First-principles data

cubic PtRhGe [F4̄3m], (1 1 0) face, 8.1-Å-thick slab; MS-PBEl; electronic density of states near the Fermi level (within about 0.2 eV): 0.516 states/eV per atom
orthorhombic ordered KNi₂Te₀.₅Se₁.₅ [Amm2]; LDA (remark: doubtful: it includes the strain energy of another functional's geometry); mixing energy relative to KNi₂Te₂ and KNi₂Se₂ in the I4/mmm structure: 6.021 meV per atom
cubic Laves phase Co₂Ti, point defect Sn_{Co}, 1 in every 16 substituted; r²SCAN; electronic density of states near the Fermi level (within about 0.4 eV): 1.324 states/eV per atom
orthorhombic ordered Si₀.₅Sn₀.₅ [Pnnm], (0 0 1) face, 10.6 Å film with H-terminated surfaces; HSE06; computed energy band gap: 1.7 eV
tetragonal CuIr₄Sr₂Sb₃ [P4̄m2]; r²SCAN; computed energy band gap: 0.0 eV
monoclinic Ag₂ThBa₂Se₅ [C2/m], (1 0 0) face, 6.3-Å-thick slab; HSE06; surface energy γ: 0.5 J/m^2
tetragonal CoFe₄Zr₅ [P4/mmm], (1 1 0) face, 6.6-Å-thick slab; PBEsol (remark: doubtful); electronic density of states near the Fermi level (within about 0.2 eV): 1.224 states/eV per atom; degree of spin polarisation around EF: -38.63 %
orthorhombic SnWS₃Se [Imm2], (1 1 0) face, 5.1-Å-thick slab; LDA; WF: 5.3 eV
triclinic Pd₂LaMg₁₀ [P1̄], neutral point defect Hᵢ, 26 atoms per supercell, pure elements as reference; PBEsol (remark: doubtful: it relaxed to a cell whose proportions differ from the given one's by over 8%); energy of formation: -0.3 eV
orthorhombic GaInS₂Se [Cmc2₁], ultrathin sheet, 2-layer; r2SCAN+D3(BJ)-ATM; cleavage energy Ecl: 0.2 J/m^2
rhombohedral NbTlBa₂O₆ [R3̄], neutral point defect V_{Ba}, 40-site supercell; LDA; net μ_spin per cell: 1.984 μ_B; highest spin magnetic moment among all atomic sites: 0.102 μ_B
α-PbO [P4/nmm], Na substituting for Pb, 1 in 16; vdW-DF-cx; computed widest DOS gap near the Fermi level EF: 1.363 eV; computed energy of the lowest unoccupied state relative to the highest occupied state: 0.000 eV; vs lab value: undoped PbO (litharge (α, tetragonal), P4/nmm): band gap = 1.9 eV
SrBiO2Br [P21/m], Sb substituting for Bi, 1 in 6; HISS; computed widest DOS gap near the Fermi level EF: 4.809 eV; computed energy of the lowest unoccupied state relative to the highest occupied state: 4.809 eV
Co₂BaN₂, slab cut parallel to the (101) plane, thickness: approx. 8 Å, indexing: ordered cell; HSE06; WF: 3.6 eV
rhombohedral GaY₂Te [R3̄m], (112̄0) face, 10.1-Å-thick slab; HSE06; electronic density of states near the Fermi level (within about 0.2 eV): 0.404 states/eV per atom
TaNbVW, (110) film, about 11 Å thick, with Mo for the outermost Nb; HSE06; computed energy band gap: 0.0 eV